DFT results

ωB97X-D3(BJ) gives gaseous Si(iPr)Cl2⁺ (singlet, cation of: dichloro(isopropyl)silicon) a vibrational zero-point energy of 2.682 eV.

ωB97X-D3(BJ) predicts that gaseous Hf(MeCp)2Me(OMe) (name: methoxo(methyl)bis(methylcyclopentadienyl)hafnium) has a vibrational zero-point energy of 8.261 eV.

ωB97X-D3(BJ) gives gaseous Zn(tBu)2⁻ (doublet, anion of: bis(tert-butyl)zinc) (remark: the ion is at best metastable) a vibrational zero-point energy of 6.514 eV.

ωB97X-D3(BJ) predicts that gaseous Au(PF3)⁻ (singlet, anion of: (trifluorophosphine)gold) has a vibrational zero-point energy of 0.233 eV, a lowest normal-mode frequency (harmonic) of 114 cm^-1 and a harmonic wavenumber of the highest-frequency mode of 808 cm^-1.